Calculated properties

crystal & symmetry & system & theory & remark & lowest eigenvalue of the saddle-point elastic dipole tensor relative to the orientation-averaged ground state (positive for lattice expansion) [eV] & second-largest eigenvalue of the migration dipole tensor P_sad − ⟨Pgs⟩, ground state averaged over its orientations, positive sign for dilation [eV] & largest principal value of the saddle-point elastic dipole tensor relative to the orientationally averaged ground-state dipole tensor (positive for lattice expansion) [eV] \\
\hline
AlN (aluminum nitride) & - & Ru hopping between interstitial positions, path: the lowest for long-range travel within one plane, charge +2 & DFT (r2SCAN) & a rival form or path lies close; not checked against measurements & 1.6 & 5.8 & 17.1 \\
beta-Ga2O3 & C2/m & F migration by the vacancy mechanism, path: the lowest for long-range travel along one line, on O's site, paired with a vacancy of O, charge +1 & DFT-PBEsol & a rival form or path lies close; not checked against measurements & -3.6 & 7.5 & 18.5 \\
HfZrO4 & Pc & Pt migration by the interstitial mechanism, an ordered alloy, path: the lowest for long-range travel along one line, charge 0 & hybrid DFT (HSE06) & a rival form or path lies close; not checked against measurements & -13.6 & -0.8 & 14.3 \\
3C-silicon carbide & - & Pd hopping between interstitial positions, path: the lowest for long-range travel, charge 0 & DFT (r2SCAN) & a rival form or path lies close; not checked against measurements & -8.2 & -2.0 & 22.4 \\